Q: What does PBE give for Sn₂N₂S (P6₃/mmc) (remark: doubtful)?
A: The mean distance to the nearest neighbour is 2.288 Å and the mean distance from the Sn site to its 4 nearest neighbours is 2.202 Å.

Q: What does PBE give for willemite-II Si3N4 (I-43d) (+3% biaxial strain in the (001) plane, other dimensions held)?
A: The mean distance to the nearest neighbour is 1.788 Å, the shortest distance from N to its first shell of neighbours is 1.787 Å and the longest distance from N to its first shell of neighbours is 1.795 Å.

Q: What does PBE give for HfSiO₄ (F-43m) (lattice parameters set to TiSiO₄ values)?
A: The mean distance to the nearest neighbour is 1.625 Å and the mean distance from the Hf site to its 4 nearest neighbours is 1.866 Å.

Task: estimate the PBE result for AgCuAl2 (P4/mmm) (on the lattice of NiCuAl2).
Answer: mean distance to the nearest neighbour 2.509 Å and mean distance from the Ag site to its 8 nearest neighbours 2.621 Å

Task: estimate the PBEsol result for an ultrathin sheet of Ti₃S₄Se₂ (lattice parameters set to Zr₃S₄Se₂ values).
Answer: mean distance to the nearest neighbour 2.454 Å, height between the outermost atoms 2.936 Å and mean distance from the Ti site to its 6 nearest neighbours 2.508 Å

Task: estimate the PBEsol result for MoC (P6₃/mmc) (lattice parameters set to MoN values).
Answer: mean distance to the nearest neighbour 2.160 Å and mean distance from the C site to its 6 nearest neighbours 2.160 Å

Task: estimate the PBEsol result for orthorhombic KNbO₃ (sheared by +1.5% between the [100] and [010] axes) (remark: doubtful).
Answer: mean distance to the nearest neighbour 2.077 Å and longest distance from K to its first shell of neighbours 2.960 Å

Task: estimate the PBEsol result for MgGeN₂ (P3m1) ((0001) biaxial strain, ε_∥ = +3%, ε_⊥ = 0).
Answer: mean distance to the nearest neighbour 1.904 Å, shortest distance from Ge to its first shell of neighbours 1.772 Å and longest distance from Ge to its first shell of neighbours 1.772 Å

Task: estimate the PBEsol result for an ultrathin sheet of MoZrS₄.
Answer: mean distance to the nearest neighbour 2.447 Å, height between the outermost atoms 3.094 Å, lattice constant a 3.373 Å, lattice constant b 5.862 Å and mean distance from the Mo site to its 6 nearest neighbours 2.433 Å

Q: What does r2SCAN give for an ultrathin sheet of ZrSSe (lattice parameters set to SnSSe values)?
A: The mean distance to the nearest neighbour is 2.604 Å, the height between the outermost atoms is 3.178 Å and the mean distance from the Zr site to its 6 nearest neighbours is 2.634 Å.

Task: estimate the PBE+D3(BJ) result for CdCl₂ (R-3m) (sheared by +4.5% between the [0001] and [1-100] axes).
Answer: mean distance to the nearest neighbour 2.648 Å, shortest distance from Cd to its first shell of neighbours 2.648 Å and longest distance from Cd to its first shell of neighbours 2.658 Å

Task: estimate the LDA result for Cd₂AsBr (R3m) (lattice parameters set to Hg₂AsBr values).
Answer: mean distance to the nearest neighbour 2.610 Å and mean distance from the Cd site to its first shell of neighbours 2.548 Å

Q: What does PBEsol give for PbGe₃ (C2/m) (lattice parameters set to SnGe₃ values)?
A: The mean distance to the nearest neighbour is 2.492 Å and the mean distance from the Pb site to its 4 nearest neighbours is 2.683 Å.

Q: What does PBEsol give for BaCr₂Sb₂S (P4/mmm) (lattice parameters set to BaTi₂Sb₂S values)?
A: The mean distance to the nearest neighbour is 2.665 Å and the mean distance from the Cr site to its 2 nearest neighbours is 2.341 Å.

Task: estimate the PBE+D3(BJ) result for PtSeS (P-3m1) (lattice parameters set to HfSeS values).
Answer: mean distance to the nearest neighbour 2.465 Å and mean distance from the Pt site to its 6 nearest neighbours 2.465 Å

Q: What does PBE give for a sheet of BN (+1.5% biaxial strain in its plane)?
A: The mean distance to the nearest neighbour is 1.472 Å, the height between the outermost atoms is 0.000 Å, the shortest distance from B to its first shell of neighbours is 1.472 Å and the longest distance from B to its first shell of neighbours is 1.472 Å.

Task: estimate the PBE+D3(BJ) result for ordered W₀.₅Mo₀.₅NF (P-6m2).
Answer: mean distance to the nearest neighbour 2.145 Å, lattice constant a 2.872 Å and mean distance from the F site to its 3 nearest neighbours 2.266 Å

Q: What does PBEsol give for ordered Sn₀.₅Ge₀.₅TiO₄ (Pmmm) (uniaxial ε_[001] = +1.6%, ε_⊥ = 0)?
A: The mean distance to the nearest neighbour is 1.950 Å, the shortest distance from Ge to its first shell of neighbours is 1.921 Å and the longest distance from Ge to its first shell of neighbours is 1.978 Å.

Q: What does r2SCAN give for Pb₂MgSn₂Te₅ (P4mm) (lattice parameters set to Pb₂CdSn₂Te₅ values)?
A: The mean distance to the nearest neighbour is 3.116 Å and the mean distance from the Mg site to its 6 nearest neighbours is 3.123 Å.

Task: estimate the PBE result for Hf₂V (P-3m1) ((0001) biaxial strain, ε_∥ = +2%, ε_⊥ = 0).
Answer: mean distance to the nearest neighbour 2.822 Å, shortest distance from Hf to its first shell of neighbours 2.866 Å and longest distance from Hf to its first shell of neighbours 3.218 Å

Task: estimate the rev-vdW-DF2 result for CdSiSb₂ (R3m) (lattice parameters set to PbSiSb₂ values).
Answer: mean distance to the nearest neighbour 2.775 Å and mean distance from the Cd site to its 3 nearest neighbours 2.961 Å

Task: estimate the PBE result for a sheet of BiSbSeTe2 (+0.8% uniaxial strain in its plane, at right angles to a shortest lattice vector).
Answer: mean distance to the nearest neighbour 3.038 Å, height between the outermost atoms 7.171 Å, shortest distance from Bi to its first shell of neighbours 3.058 Å, longest distance from Bi to its first shell of neighbours 3.121 Å and transverse strain in the plane -0.178 %

Q: What does PBEsol give for K2PdC2 (P-3m1) (on the lattice of Rb2PdC2)?
A: The mean distance to the nearest neighbour is 2.155 Å and the mean distance from the K site to its 12 nearest neighbours is 3.489 Å.

Q: What does PBE give for Cu₃CoN (R3m) (lattice parameters set to Ni₃CoN values)?
A: The mean distance to the nearest neighbour is 1.756 Å and the mean distance from the Cu site to its first shell of neighbours is 1.811 Å.

Task: estimate the PBE result for ordered Sn₀.₅Ge₀.₅ (I-4m2) (uniaxial ε_[110] = +3.6%, ε_⊥ = 0).
Answer: mean distance to the nearest neighbour 2.924 Å, shortest distance from Sn to its first shell of neighbours 2.924 Å and longest distance from Sn to its first shell of neighbours 3.100 Å

Q: What does PBE+D3(BJ) give for Sn₃CdO₄ (Amm2) (lattice parameters set to Sn₃ZnO₄ values)?
A: The mean distance to the nearest neighbour is 2.191 Å and the mean distance from the Cd site to its 4 nearest neighbours is 2.279 Å.

Task: estimate the PBE+D3(BJ) result for VWS₂Se₂ (P3m1) (lattice parameters set to TaWS₂Se₂ values).
Answer: mean distance to the nearest neighbour 2.438 Å and mean distance from the V site to its 6 nearest neighbours 2.434 Å

Q: What does r2SCAN give for TaWAs₂ (Pmm2) ((100) biaxial strain, ε_∥ = -3.6%, ε_⊥ = 0)?
A: The mean distance to the nearest neighbour is 2.509 Å, the shortest distance from W to its first shell of neighbours is 2.501 Å and the longest distance from W to its first shell of neighbours is 2.510 Å.

Q: What does r2SCAN+D3(BJ) give for Bi₈Te₉ (R-3m) ((0001) biaxial strain, ε_∥ = +2%, ε_⊥ = 0)?
A: The mean distance to the nearest neighbour is 3.118 Å, the shortest distance from Te to its first shell of neighbours is 3.082 Å and the longest distance from Te to its first shell of neighbours is 3.295 Å.

Task: estimate the r2SCAN result for ordered InP₀.₅As₀.₅ (Pmn2₁) (sheared by +2.25% between the [010] and [001] axes).
Answer: mean distance to the nearest neighbour 2.579 Å, shortest distance from In to its first shell of neighbours 2.554 Å and longest distance from In to its first shell of neighbours 2.645 Å

Q: What does PBE+D3(BJ) give for Zn2NCl (P3m1) (+3% biaxial strain in the (0001) plane, other dimensions held)?
A: The mean distance to the nearest neighbour is 2.078 Å, the shortest distance from Cl to its first shell of neighbours is 2.470 Å and the longest distance from Cl to its first shell of neighbours is 2.470 Å.

Q: What does PBEsol give for Y6InAlN8 (C2/m) (+1.5% uniaxial strain along [100], other dimensions held)?
A: The mean distance to the nearest neighbour is 2.338 Å, the shortest distance from Al to its first shell of neighbours is 2.209 Å and the longest distance from Al to its first shell of neighbours is 2.269 Å.